freestanding (0001)-oriented film of wurtzite GaN (P63mc, 10 cation layers thick), 2×2 cell, with 1 × (N³⁻ added on the positive face and N³⁻ taken off on the negative face) per 35 Å² cell; r²SCAN+rVV10 (remark: not checked against measurements); mean bond length of N bound to 3 cations (at the polarization's positive face): 1.99 Å; mean Bader charge of N bound to 3 cations (at the polarization's positive face): -1.38 e; mean bond length of N bound to 4 cations (at the polarization's positive face): 1.97 Å; mean Bader charge of N bound to 4 cations (at the polarization's positive face): -1.58 e